DFT results

GGA-PBE run on (11-20)-oriented Ti4C3N surface in R-3m, no. 166, thickness t = 6.0 Å (remark: doubtful: it includes the strain energy of another functional's geometry) finished: surface energy σ = 3.45 J m⁻²
GGA-PBE run on LuAuSn in F-43m, (110) surface, 7.0 Å film (remark: doubtful: it includes the strain energy of another functional's geometry) finished: surface energy σ = 1.33 J m⁻²
DFT-LDA run on (10-10)-oriented B6N3AsP2 surface in P31m, no. 157, thickness t = 4.3 Å finished: surface energy σ = 0.67 J m⁻²
PET-OMAD-S+D3(BJ) (machine-learned potential) run on (100)-oriented GeSc2Se2Te2 surface in Imm2, no. 44, thickness t = 5.6 Å finished: surface energy σ = 0.50 J m⁻²
RPBE run on Co in Fm-3m, (001) surface, 13.8 Å film (remark: doubtful: it includes the strain energy of another functional's geometry) finished: surface energy σ = 2.18 J m⁻² [experimental value: Co (Fm-3m): mean surface energy = 1.95 J/m² (solid-vapour, near melting point)]
GGA-PBEsol run on β-Ga2O3 in C2/m, (110) surface, 9.0 Å film (remark: doubtful: it includes the strain energy of another functional's geometry) finished: surface energy σ = 1.61 J m⁻²
PET-MAD-S 1.6 (machine-learned potential) run on (11-20)-oriented CuPt-ordered InAs0.5Sb0.5 surface in R3m, no. 160, thickness t = 6.7 Å finished: surface energy σ = 0.53 J m⁻²
GGA-PBE run on (001)-oriented CdSb4 surface in P2_1/c, no. 14, thickness t = 9.1 Å finished: surface energy σ = 0.28 J m⁻²
vdW-DF2 run on (11-20)-oriented Sc3C2F surface in P-3m1, no. 164, thickness t = 8.3 Å (remark: doubtful: it includes the strain energy of another functional's geometry) finished: surface energy σ = 2.11 J m⁻²
GGA-PBE run on orthorhombic tridymite (silica) in C222_1, no. 20, (110) slab, thickness t = 13.2 Å finished: surface energy σ = 1.76 J m⁻² [experimental value: SiO2 (amorphous): mean surface energy = 0.259 J/m² (296 K, surface enthalpy, dried precipitated silica gel, heat of solution calorimetry)]
GGA-PBE run on (111)-oriented ordered Mg0.75Cd0.25 surface in Pm-3m, no. 221, thickness t = 12.5 Å (remark: doubtful: it includes the strain energy of another functional's geometry) finished: surface energy σ = 0.47 J m⁻²
vdW-DF run on (11-20)-oriented B2NP surface in R3m, no. 160, thickness t = 8.7 Å (remark: doubtful: it includes the strain energy of another functional's geometry) finished: surface energy σ = 0.38 J m⁻²
SevenNet-l3i5 (machine-learned potential) run on thallium antimony telluride (TlSbTe2) in R-3m, no. 166, (11-20) slab, thickness t = 4.5 Å finished: surface energy σ = 0.11 J m⁻²
PET-MAD-S 1.6 (machine-learned potential) run on (001)-oriented AgZr2 surface in I4/mmm, no. 139, thickness t = 12.1 Å finished: surface energy σ = 2.53 J m⁻²
r²SCAN run on (010)-oriented Ga3Al2As4Sb surface in Imm2, no. 44, thickness t = 6.2 Å (remark: doubtful: it includes the strain energy of another functional's geometry) finished: surface energy σ = 0.75 J m⁻²
PET-MAD-S 1.6 (machine-learned potential) run on (11-20)-oriented Nb3VC2N2 surface in P-6m2, no. 187, thickness t = 7.3 Å finished: surface energy σ = 1.98 J m⁻²
PET-OMat-S (machine-learned potential) run on Y2Ni2BiSb in R3m, (11-20) surface, 4.5 Å film finished: surface energy σ = 1.04 J m⁻²
PET-OMat-S (machine-learned potential) run on permingeatite (Cu3SbSe4), (100) slab, thickness t = 5.6 Å finished: surface energy σ = 0.48 J m⁻²
SevenNet-0 (machine-learned potential) run on (110)-oriented VNbO4 surface in I4_1md, no. 109, thickness t = 9.4 Å finished: surface energy σ = 0.81 J m⁻²
revPBE run on ZrHfO4 in I-4m2, (100) surface, 6.0 Å film (remark: doubtful: it includes the strain energy of another functional's geometry) finished: surface energy σ = 0.84 J m⁻²
GGA-PBE run on Cs2PtI6 in Fm-3m, (111) surface, 13.0 Å film (remark: doubtful: it includes the strain energy of another functional's geometry) finished: surface energy σ = 0.05 J m⁻²
GGA-PBE run on indium bismuthide (InBi) in P4/nmm, no. 129, (100) slab, thickness t = 7.4 Å finished: surface energy σ = 0.37 J m⁻²
GGA-PBE run on (110)-oriented HfW surface in Pm-3m, no. 221, thickness t = 7.0 Å (remark: doubtful: it includes the strain energy of another functional's geometry) finished: surface energy σ = 2.18 J m⁻²
EAM (force field) run on AgAl in R-3m, (11-20) surface, 5.9 Å film finished: surface energy σ = 1.12 J m⁻²
GGA-PBEsol run on strontium disilicide (SrSi2) in P-3m1, no. 164, (11-20) slab, thickness t = 7.9 Å finished: surface energy σ = 0.73 J m⁻²
PBE+D3(BJ) run on (11-20)-oriented InAlO3 surface in R3c, no. 161, thickness t = 10.3 Å (remark: doubtful: it includes the strain energy of another functional's geometry) finished: surface energy σ = 1.55 J m⁻²
DFT-LDA run on (0001)-oriented ilmenite-type zinc metatitanate surface in R-3, no. 148, thickness t = 18.4 Å (remark: doubtful: it includes the strain energy of another functional's geometry) finished: surface energy σ = 0.98 J m⁻²
MACE-MPA-0 (machine-learned potential) run on Mg3F2Br4 in I4/mmm, (100) surface, 7.8 Å film finished: surface energy σ = 0.02 J m⁻²
GGA-PBE run on (101)-oriented Ta2Co surface in I4/mcm, no. 140, thickness t = 7.7 Å finished: surface energy σ = 2.77 J m⁻²
vdW-DF-C09 run on (001)-oriented NiFe surface in C2/m, no. 12, thickness t = 8.5 Å (remark: doubtful: it includes the strain energy of another functional's geometry) finished: surface energy σ = 3.31 J m⁻²
PET-OMAD-S (machine-learned potential) run on CdZnSeTe in R3m, (11-20) surface, 6.5 Å film finished: surface energy σ = 0.34 J m⁻²
rigid-ion Morse (force field) run on (010)-oriented monoclinic zirconia surface in P2_1/c, no. 14, thickness t = 10.4 Å finished: surface energy σ = 3.88 J m⁻² [experimental value: ZrO2 (monoclinic, P21/c): mean surface energy = 2.9 J/m² (surface enthalpy, hydrated surface, averaged over facets, calorimetry on nanoparticles)]